Simulation summary

the study of adsorption in HSE06+D4 (starting from r2SCAN's structures) predicts that a NdCu2Ga2(112) slab (I4/mmm) has a S adsorption energy (HSE06+D4) of -2.11 eV.